When bis(cyclopentadienyl)cobalt adsorbed on a full inhibitor layer of (dimethylamino)trimethylsilane (bound by SiMe3(NMe2) + H* → SiC3H9* + C2H7N; 2.8 per nm²) on a-SiO2 with a surface OH coverage of 4.1 per nm² (in-plane cell area 1.45 nm², pressure of the gas 10 Pa) is calculated with transition-state theory on rev-vdW-DF2//r2SCAN+rVV10 (remark: not checked against measurements; one patch of a glass that a learned potential made; the slab has a lower form; with estimated vibrations), the base-10 logarithm of the equilibrium fractional coverage of the intact adsorbate at 250 °C, without reactions is -8.7.